According to HSE, Al3NbRu4 (Cmmm) ((100) plane strained biaxially by +0.8%) has a calculated electronic band gap of 0.00 eV.
At the HSEsol level, B2 GaRu (Pm-3m) ((001) plane strained biaxially by +1.5%) shows a near-Fermi-level density of states (DOS, window half-width ≈ 0.2 eV) of 0.527 states/eV per atom and an average Fermi velocity of 8.402 10⁵ m/s.
At the r²SCAN level, chalcopyrite AgAlSe2 (I-42d) (-1% uniaxial strain along [001]) shows a median energy of optical transitions of 5.857 eV, a strain energy of 0.223 meV atom⁻¹ and a uniaxial stress (tension positive) of -0.282 GPa.
At the LDA level, GeO3Si (P2/c) (remark: doubtful: it includes the strain energy of another functional's geometry) shows a formation energy per atom of -2.42 eV atom⁻¹.
At the HISS level, Sb2SnZn (I-42d) (+3% [100] uniaxial strain, lateral dimensions fixed) shows a calculated electronic band gap of 0.66 eV. Experimentally, unstrained Sb2SnZn (chalcopyrite, I-42d) has a band gap of 0.4 eV (298 K).
At the r²SCAN level, Ag2CaCl4 (C2/m) shows a formation energy per atom of -1.50 eV atom⁻¹.
According to r2SCAN+D3(BJ), HfS6VZr (Cm) (magnetic ordering: ferromagnetic) has a near-Fermi-level density of states (DOS, window half-width ≈ 0.4 eV) of 0.229 states/eV per atom, a near-EF spin polarization of 78.83 % and a maximum local spin moment of 1.089 Bohr magnetons.
According to HSE, AlMn5Pb2 (I4/mmm) (remark: doubtful: it relaxed to a cell whose proportions differ from the given one's by over 8%) has a B0 of 40 GPa.
At the OFR2 level, AlIrMoRh (Pmmm) shows a calculated electronic band gap of 0.00 eV.
At the MS1 level, Se2Y3 (R-3m) shows a volume of 26.9 Å³ per atom.
At the MACE-MPA-0 (machine-learned potential) level, ordered Sn0.5Si1.5O3 (R3) (ordered R3 structure with 54% unlike-atom pairs) (remark: doubtful: it includes the strain energy of another functional's geometry) shows an energy relative to the R3 ordering with 46% unlike pairs of -493.0 meV atom⁻¹.
According to r²SCAN, 2H-AlCuO2 (P63/mmc) (+2.25% [1-100]/[0001] shear strain) has a calculated minimum direct band gap of 2.870 eV.
According to vdW-DF-cx, B3 HfN has a near-Fermi-level density of states (DOS, window half-width ≈ 0.2 eV) of 0.321 states/eV per atom.
At the GGA-PBEsol level, beta-quartz-type AlO4P shows a CBM effective mass of 0.54 m0.
At the PET-OMAD-S (machine-learned potential) level, CaPd5AlGa (Cmcm) shows a Voigt–Reuss–Hill shear modulus of 51.81 GPa, a Young's modulus E in the Hill approximation of 136.6 GPa, a highest phonon frequency at q = 0 for the cell used in the calculation of 352.8 cm-1, an energy relative to the I4mm ordering of -0.374 meV atom⁻¹, an isotropic Poisson ratio (VRH) of 0.318 and a polycrystalline P-wave velocity of 4.644 km/s.
At the OFR2 level, Cu2V (Immm) (remark: doubtful: it includes the strain energy of another functional's geometry) shows a formation energy per atom of 0.12 eV atom⁻¹.